compound & case & method & remark & result \\
\hline
bilayer of a-HfO2 on top of a-SiO2 & O atom (bonded to 3 Hf at 1.99 to 2.24 Å; 3.6 Å from the defect's centre; 3.1 Å into the amorphous HfO2 from the interface) at interstitial O (charge +2; 5.4 Å into the amorphous HfO2 from the interface) in a stack & HSE06 ΔSCF & atoms' shifts narrowly missed their lab check; one small model of the interface; includes a wider rearrangement of the stack & core-level O 1s binding-energy shift (relative to the same atom without the defect) 0.18 eV \\
amorphous multicomponent oxide with In, Ga and Zn cations in a mole ratio of 1:3:6 & O atom (neighbours Ga at 1.84 Å (which has 4 O), Zn at 1.91 Å (4 O), Zn at 1.96 Å (4 O); 3.57 Å from the defect) at an O vacancy holding one H (charge -1; as H on metal; the missing O was bonded to 2 Ga and 1 Zn; nearest metals Ga at 1.7 Å, Zn at 1.9 Å, Ga at 2.5 Å, Zn at 3.2 Å and Ga at 3.3 Å) & r2SCAN ΔSCF & not checked against measurements; a learned potential made the glass; it may ionize in a larger cell; metals trap two of the electrons, and in HSE06 such forms are almost never as stable as charge +1; without the cell's charged background, about 0.2 eV higher per unit of positive charge & core-level O 1s binding-energy shift (relative to its element's mean in the defect-free film) -0.69 eV \\